polar Pca2₁ HfO2 containing La on 6.25% of cation sites together with compensating O-site vacancies on 1.56% of O sites, (001) layer strained biaxially by -1%, random alloy modelled by a single Hf30La2O63 SQS, no domain walls, long axis as 1 and polarization direction as 3, fluorite taken as the nonpolar reference / r2SCAN+rVV10 (remark: not checked against measurements) / elastic constant C44 94 GPa / elastic constant C55 91 GPa / elastic constant C66 129 GPa
charge-compensated Gd/Ti co-doped polar orthorhombic Hf0.5Zr0.5O2 (Pca2_1) with Gd on 12.5% and Ti on 6.25% of cation sites and vacancies on 3.12% of O sites, no applied stress, random alloy modelled by one Hf13Zr13Gd4Ti2O62 SQS, single-domain, axis convention: 1 the longest axis, 3 parallel to P on the fluorite-referenced branch / GGA-PBEsol (remark: not checked against measurements; the polar phase is strongly distorted) / elastic constant C44 70 GPa / elastic constant C55 63 GPa / elastic constant C66 82 GPa